gas-phase electron-impact dissociative ionization Mo(CO)(NH<sub>3</sub>) + e⁻ → NH<sub>3</sub>⁺ + Mo(CO) + 2e⁻ / ωB97M-V//ωB97X-D3(BJ) (remark: not checked against measurements) / thermodynamic threshold (T = 0 K): 11.23 eV
free pair of neutral zinc and bismuth atoms, vs. E<sub>cm</sub>, classical scattering on the repulsive part of V(r), lowest state found / scalar-relativistic LDA (remark: not checked against measurements) / momentum-transfer cross section at 100 eV: 4.78 Å² / momentum-transfer cross section at 300 eV: 3.12 Å² / momentum-transfer cross section at 1000 eV: 1.78 Å² / momentum-transfer cross section at 3000 eV: 0.981 Å²
monoclinic HfO<sub>2</sub>(001) film on an amorphous SiO<sub>2</sub> substrate, Hf atom (bonded to 7 O at 2.05 to 2.23 Å; 6.3 Å into the monoclinic HfO2 from the interface) in a stack / PBEsol ΔSCF on HSE06 geometries (remark: atoms' shifts narrowly missed their lab check; one small model of the interface; the frozen core made Hf's shifts 21% too large in test molecules) / Hf 4f core-level shift (CLS) referenced to the mean binding energy within the m-HfO<sub>2</sub> layer: -0.07 eV / initial-state part of the Hf 4f shift (relative to the mean line inside the monoclinic HfO2): -0.08 eV / final-state (screening) part of the Hf 4f shift (relative to the mean line inside the monoclinic HfO2): 0.01 eV
Cl substituting for Al at the coincidence interface of Al-terminated θ-CuAl2(001) with Ti(0001), A = 1.08 nm² per solute, coincidence lattice of 3:15 surface meshes, azimuthal rotation 15°, Ti strained by 0.1% and -3.6% / r2SCAN (remark: this method missed its lab check; an idealized interface, with no sites tried inside the Ti; the partner has distorted; the host has moments that may be an artifact; the interface was relaxed in a higher electronic state; the conductor would break within itself first) / Rice-Wang strengthening energy per solute atom (positive = strengthening, negative = embrittling), solute remaining on the CuAl<sub>2</sub> surface: -1.78 eV / solute effect on work of separation, ΔW<sub>sep</sub> per unit area, solute on the CuAl<sub>2</sub> cleavage surface: -0.26 J/m^2
otherwise clean Ge(001)-2×1 under −3.0% in-plane strain, reaction H* + H* → H2(g) (recombinative desorption) at neighbouring atoms of two dimers in one row (Ge-H and Ge-H), lateral cell area of 2.41 nm² / rev-vdW-DF2//r2SCAN+rVV10 (remark: r2SCAN+rVV10 missed its lab check on barriers; a state with two lone dangling bonds may have a lower, spin-polarized form) / activation energy barrier (E<sub>a</sub>): 0.95 eV / reverse activation energy from the adsorbed products: 0.52 eV
F atom elimination from RuFCl3 upon gas-phase electron capture to leave the RuCl3⁻ anion / PBE0-D3(BJ)//ωB97X-D3(BJ) (remark: not checked against measurements; a ground state's spin is unsure) / thermodynamic threshold (T = 0 K): -0.46 eV
Cl⁻ + HfCl<sub>2</sub>(OH)⁺ ion-pair channel of gas-phase HfCl<sub>3</sub>(OH) under electron impact / B2GP-PLYP-D3(BJ)//ωB97X-D3(BJ) (remark: not checked against measurements) / thermodynamic threshold (T = 0 K): 9.12 eV
NH<sub>2</sub>/RuSi(110) (CsCl-type, Ru/Si-terminated) / optB88-vdW//rev-vdW-DF2 (remark: the same calculation in rev-vdW-DF2 missed its lab check) / formation energy with NH<sub>3</sub>(g) and H<sub>2</sub>(g) as reference states: -0.36 eV
gaseous BMeF, name: fluoro(methyl)boron / CCSD(T)//ωB97X-D3(BJ) (remark: not checked against measurements) / vertical IP: 8.38 eV / vertical first electron affinity: 0.22 eV / AEA: 0.42 eV / anion VDE: 0.68 eV
In-Ga-O in the amorphous phase (In:Ga at. ratio 1:1), In atom (bonded to 5 O and 1 H; to 6 O without the defect; 1.92 Å from the defect) at an O vacancy holding one H (charge +1; as H on metal; the missing O was bonded to 1 In and 3 Ga; nearest metals Ga at 1.8 Å, In at 2.0 Å, Ga at 2.5 Å, Ga at 2.7 Å and Ga at 3.0 Å) / r2SCAN (remark: not checked against measurements; a learned potential made the glass; without the cell's charged background, about 0.2 eV higher per unit of positive charge; with the core hole its sign may differ) / initial-state chemical shift of the In 1s binding energy from its mean in the defect-free film: 0.40 eV / initial-state ΔBE(In 1s) vs. the same atom without the defect: 0.23 eV
Ru(0001) (clean surface), reaction Ru(chd)(CO)3 → C9H7O3Ru* + H* (by C-H scission; Ru(chd)(CO)3 = tricarbonyl(1,3-cyclohexadiene)ruthenium) at a full inhibitor layer of bis(dimethylamino)dimethylsilane (bound by SiMe2(NMe2)2 → SiC6H17N2* + ½ H2; 1.9 per nm²), slab cell with a surface area of 1.57 nm² / optB88-vdW//r2SCAN+rVV10 (remark: not checked against measurements; no path to this product was searched; the inhibitors move aside, over an unknown barrier) / energy of the adsorbed products relative to the separated reactants: -1.83 eV
the reactant complex of the gas-phase abstraction WCl5 + CH3 → WCl4 + CH3Cl, triplet / ωB97X-D3(BJ) / W–Cl distance (bond broken in the reaction): 2.29 Å / Mayer bond order (MBO) of the W–Cl bond cleaved during the reaction: 1.13 / C-Cl bond distance (bond that forms during the reaction): 3.13 Å / Mayer bond order for the carbon–chlorine bond established in the course of the reaction: 0.00
the reaction C2H2* → CHC* + H* on Co(0001) / rev-vdW-DF2 (remark: this method missed its lab check) / activation energy from the adsorbed reactant: 0.93 eV / E<sub>TS</sub> − E(gas-phase reactant): -2.00 eV
bare InAs(110), reaction Si (adatom) + In (top layer) → Si (top layer) + In (adatom) (an adatom's exchange into the top layer), lateral cell area of 1.57 nm² / r2SCAN+rVV10 / ZPE correction to E<sub>a</sub>: -0.01 eV / ZPE(final state) − ZPE(initial state): 0.01 eV
baddeleyite-type HfO<sub>2</sub>, B<sub>i</sub>, spin state with total moment 1 μB for defect charge 0 and 0 μB for defect charge -1 / DD-r2SCAN (remark: one charge is never the lowest (negative U); one vibration describes it poorly; such barriers missed their lab check, and real ones can be far lower) / electron capture barrier E<sub>b</sub> (classical, CCD, initial charge state q = 0): 0.00 eV / Marcus barrier height for electron trapping at the defect with charge 0: 0.00 eV
initially bare Ni(100), after adsorbing 25.0 H per nm², reaction 1/2 H2(g) → H(surface), 0.96 nm² cell / rev-vdW-DF2//r2SCAN+rVV10 (remark: r2SCAN+rVV10 missed its lab check; a rebuilt layer, which a real surface needn't reach; its electronic state is in doubt) / mean energy of reaction for building up this coverage from zero: -0.34 eV / coverage-averaged reaction energy, 16.6 nm⁻² → this coverage: 0.04 eV
a-SiO<sub>2</sub>, reaction Si-O + H2 → Si-H + H-O of one molecule with one Si-O bond, for one 1.65 Å Si–O bond chosen for its low-energy transition state, attacked Si coordinated by 4 O, leaving O by 2 Si, Si–O–Si angle 157° / PBE0-D3(BJ) on r2SCAN+rVV10 geometries (remark: not checked against measurements; a learned potential made the glass) / reactant complex energy with respect to the isolated molecule and the empty glass: 0.07 eV
the reaction Mo(CH2CHCH2)Cp(CO)2(g) + 4 HCHO(g) → Mo(s) + 4 C2H2(g) + 6 CO(g) + 5 H2(g) / RPBE//rev-vdW-DF2 (remark: this method missed its lab check, putting depositions too far uphill) / reaction energy (electronic): 11.26 eV / ΔG<sub>rxn</sub> (200 °C, each gas at 1 bar): 3.06 eV / ΔG<sub>rxn</sub> (300 °C, each gas at 1 bar): 1.63 eV / ΔG<sub>rxn</sub> (400 °C, each gas at 1 bar): 0.19 eV
dissociation of adsorbed CH<sub>3</sub>N(C)CH<sub>3</sub> into adsorbed CH<sub>3</sub>N(C)CH<sub>2</sub> and H on W(110) / rev-vdW-DF2 (remark: this method missed its lab check) / activation energy from the adsorbed reactant: 0.69 eV
Mo<sub>3</sub>Al (#223), V<sub>Mo</sub> (q = 0), Mo chemical potential set to that of the pure element / PBEsol on rescaled r2SCAN geometries (remark: not checked against measurements) / defect formation enthalpy ΔH<sub>f</sub>: 3.35 eV
the Al vacancy on Al/Zr-terminated CrB-type ZrAl(001), ideal cut / r2SCAN (remark: not checked against measurements; may include the magnetism of the slab's underside; this ideal face wouldn't be stable in equilibrium) / effective attempt frequency ν* (Vineyard) for migration along [100]: 20 THz / TS imaginary frequency, magnitude, [100] direction: 2.7 THz
zinc-blende SiC, Al<sub>Si</sub>, charge -1, defect conc. 1E20 cm-3, w/o free-carrier scattering / PBEsol (partly with r2SCAN force constants) + T-matrix and Boltzmann transport (remark: the same calculation in r2SCAN missed its lab check on dopants that give free carriers) / lattice thermal conductivity κ<sub>L</sub> at 300 K in the mass-only approximation for defect scattering: 482 W/(m K)
an isolated pair of neutral N and W atoms, lowest electronic state found, positive if the W end is positive / scalar-relativistic r2SCAN / dipole moment at R = 0.5 Å: -1.16 D / dipole moment at R = 0.6 Å: -0.73 D / dipole moment at R = 0.7 Å: -0.05 D / dipole moment at R = 0.8 Å: 0.61 D / dipole moment at R = 0.9 Å: -2.65 D / dipole moment at R = 1 Å: -1.66 D
amorphous MoO<sub>3</sub> surface bearing 4.1 OH groups per square nanometer, a model of the native oxide on Mo metal, reaction O-H* + Ru(EtCp)2 → O-Ru(EtCp)* + EtCpH (Ru(EtCp)2 = bis(ethylcyclopentadienyl)ruthenium), slab cell with a surface area of 1.46 nm² / HSE06-D3(BJ)//r2SCAN+rVV10 (remark: r2SCAN+rVV10 missed its lab check on barriers; an electron probably moves on adsorption; its electronic state is in doubt; one patch of a glass that a learned potential made; the adsorbed molecule is an ion) / activation barrier from the adsorbed state: 1.47 eV